Computed values

Li2BaSrSb2 (P-3m1) was studied in GGA-PBEsol, where its minimum optical phonon frequency ω_min at the Γ point (imaginary modes negative) equals 66.26 cm-1. RhPdZn2 (P4/mmm) was studied in GGA-PBEsol, where its minimum optical phonon frequency ω_min at the Γ point (imaginary modes negative) equals 89.17 cm-1, its ab-plane electron-phonon resistivity at room temperature equals 3.445 micro-ohm cm, its phonon-induced electrical resistivity in the c direction at room temperature equals 4.235 micro-ohm cm, its dimensionless electron–phonon coupling λ_el-ph equals 0.089 and its mean free path of electrons at room temperature equals 42.70 nm. GeSe (germanium selenide) (Cmcm) (lattice parameters set to GeTe values) was studied in vdW-DF-C09 (remark: doubtful: it relaxed to a cell whose proportions differ from the given one's by over 8%), where its minimum optical phonon frequency ω_min at the Γ point (imaginary modes negative) equals 24.60 cm-1. Hg5S2Se2Te (I-4m2) was studied in GGA-PBEsol (remark: metallic, and in good metals electrons carry most of the heat; the lattice part leaves out scattering by electrons, so may be too high), where its minimum optical phonon frequency ω_min at the Γ point (imaginary modes negative) equals 13.43 cm-1, its Tr(κ_L)/3 at room temperature equals 0.708 W/(m K), its in-plane (⊥ c) lattice thermal conductivity at room temperature equals 0.736 W/(m K) and its mean κ_lat of the monoisotopic crystal at room temperature equals 0.710 W/(m K). Within PET-MAD-S 1.6 (machine-learned potential), FrAgF5 (C2/m) (+2% biaxial strain in the (010) plane, other dimensions held) is found to have a minimum optical phonon frequency ω_min at the Γ point (imaginary modes negative) of -100.3 cm-1. Li3BiSe4 (Cmmm) was studied in GGA-PBEsol, where its minimum optical phonon frequency ω_min at the Γ point (imaginary modes negative) equals 49.65 cm-1. Sr2CdO2ClBr (I4mm) was studied in r2SCAN+D3(BJ), where its minimum optical phonon frequency ω_min at the Γ point (imaginary modes negative) equals 59.38 cm-1, its ⟨ε_∞⟩ equals 3.667, its zero-frequency electronic refractive index (directional average) equals 1.915 and its optical birefringence (extraordinary minus ordinary) equals 0.000. Hf3N4 (C2/m) (-0.75% biaxial strain in the (001) plane) was studied in GGA-PBEsol, where its minimum optical phonon frequency ω_min at the Γ point (imaginary modes negative) equals 95.99 cm-1. Within GGA-PBEsol, reidite (ZrSiO4) (I41/a) (at 10 GPa) is found to have a minimum optical phonon frequency ω_min at the Γ point (imaginary modes negative) of 206.2 cm-1, a ⟨ε_∞⟩ of 4.566, a zero-frequency electronic refractive index (directional average) of 2.137 and an optical birefringence (extraordinary minus ordinary) of -0.007. As measured, ZrSiO4 (phase not stated) at ambient pressure has an electronic permittivity of 3.8 (refractive index squared). As measured, ZrSiO4 (zircon, I41/amd) at ambient pressure has a refractive index of 1.93 (at 589 nm, single value listed) and a size of the birefringence of 0.059 (at 589 nm). Cs2GeP2 (Ibam) (-1.2% biaxial strain in the (100) plane) was studied in HSEsol+SOC, where its minimum optical phonon frequency ω_min at the Γ point (imaginary modes negative) equals 41.66 cm-1. ordered Ba0.5Sr0.5Te (R-3m) (+1.5% [11-20] uniaxial strain) was studied in MACE-MPA-0 (machine-learned potential), where its minimum optical phonon frequency ω_min at the Γ point (imaginary modes negative) equals 75.09 cm-1. In3GaS4Te2 (Cm) was studied in r2SCAN meta-GGA, where its minimum optical phonon frequency ω_min at the Γ point (imaginary modes negative) equals 13.11 cm-1. Within rVV10, PtSeSO8 (Cm) (+1.6% biaxial strain parallel to (010)) is found to have a minimum optical phonon frequency ω_min at the Γ point (imaginary modes negative) of 81.15 cm-1. Within r2SCAN meta-GGA, NaCoO2 (sodium cobalt oxide) (P4/nmm) (remark: not the ground state; doubtful: two programs disagree under PBEsol) is found to have a minimum optical phonon frequency ω_min at the Γ point (imaginary modes negative) of 102.2 cm-1. Zn3CdSSe3 (R3m) was studied in SevenNet-l3i5 (machine-learned potential), where its minimum optical phonon frequency ω_min at the Γ point (imaginary modes negative) equals -46.61 cm-1. SnGe7C2 (I-4m2) (+2% biaxial strain in the (100) plane) was studied in r2SCAN meta-GGA, where its minimum optical phonon frequency ω_min at the Γ point (imaginary modes negative) equals 42.32 cm-1. Within GGA-PBEsol, BaPbSO6 (P312) is found to have a minimum optical phonon frequency ω_min at the Γ point (imaginary modes negative) of 69.47 cm-1, a ⟨ε_∞⟩ of 4.355, a zero-frequency electronic refractive index (directional average) of 2.087 and an optical birefringence (extraordinary minus ordinary) of -0.386. Ca2Bi2O7 (C2/m) (lattice parameters set to Ca2V2O7 values) was studied in r2SCAN meta-GGA, where its minimum optical phonon frequency ω_min at the Γ point (imaginary modes negative) equals -104.4 cm-1. Zr6Ti4ZnAg (I4/mmm) was studied in r2SCAN meta-GGA, where its minimum optical phonon frequency ω_min at the Γ point (imaginary modes negative) equals 75.66 cm-1. Hf2Ge (I4/mcm) was studied in GGA-PBEsol, where its minimum optical phonon frequency ω_min at the Γ point (imaginary modes negative) equals 94.70 cm-1. La3LuCu4O4 (I4mm) was studied in r2SCAN meta-GGA, where its minimum optical phonon frequency ω_min at the Γ point (imaginary modes negative) equals -57.30 cm-1. ScHfTaO6 (P42nm) (+1.5% [100] uniaxial strain) was studied in GGA-PBEsol, where its minimum optical phonon frequency ω_min at the Γ point (imaginary modes negative) equals 60.54 cm-1, its ⟨ε_∞⟩ equals 5.134 and its zero-frequency electronic refractive index (directional average) equals 2.266. Within r2SCAN meta-GGA, YTi2N3 (P-3m1) is found to have a minimum optical phonon frequency ω_min at the Γ point (imaginary modes negative) of 161.0 cm-1. Within r2SCAN meta-GGA, double perovskite Ba2ScTaO6 (Fm-3m) is found to have a minimum optical phonon frequency ω_min at the Γ point (imaginary modes negative) of 112.6 cm-1, a ⟨ε_∞⟩ of 4.552, a zero-frequency electronic refractive index (directional average) of 2.134 and an optical birefringence (extraordinary minus ordinary) of 0.000. Within r2SCAN meta-GGA, Nb2V3Al (R-3m) (+2.4% biaxial strain in the (11-20) plane) is found to have a minimum optical phonon frequency ω_min at the Γ point (imaginary modes negative) of 124.3 cm-1. Within r2SCAN+D3(BJ), La2ScSbTe6 (Cm) is found to have a minimum optical phonon frequency ω_min at the Γ point (imaginary modes negative) of 36.36 cm-1. HfNbTa2Ge2 (Cmcm) (2.5 GPa) was studied in r2SCAN meta-GGA, where its minimum optical phonon frequency ω_min at the Γ point (imaginary modes negative) equals -43.73 cm-1. CsYS2 (R-3m) was studied in r2SCAN meta-GGA, where its minimum optical phonon frequency ω_min at the Γ point (imaginary modes negative) equals 62.30 cm-1, its ⟨ε_∞⟩ equals 4.565, its zero-frequency electronic refractive index (directional average) equals 2.137 and its optical birefringence (extraordinary minus ordinary) equals -0.130. Within GGA-PBEsol, In2Te3 (I41md) is found to have a minimum optical phonon frequency ω_min at the Γ point (imaginary modes negative) of 20.86 cm-1. Y3AuAl3Si2 (P-62m) was studied in GGA-PBEsol, where its minimum optical phonon frequency ω_min at the Γ point (imaginary modes negative) equals 81.86 cm-1, its ab-plane electron-phonon resistivity at room temperature equals 62.51 micro-ohm cm, its phonon-induced electrical resistivity in the c direction at room temperature equals 145.9 micro-ohm cm, its dimensionless electron–phonon coupling λ_el-ph equals 1.238 and its mean free path of electrons at room temperature equals 3.193 nm. Sr3Sc2Au2O5Se2 (I4/mmm) was studied in GGA-PBEsol, where its minimum optical phonon frequency ω_min at the Γ point (imaginary modes negative) equals -66.49 cm-1. Ca2CdZnSe2S2 (C2) was studied in GGA-PBEsol, where its minimum optical phonon frequency ω_min at the Γ point (imaginary modes negative) equals 52.20 cm-1, its ⟨ε_∞⟩ equals 5.352 and its zero-frequency electronic refractive index (directional average) equals 2.313.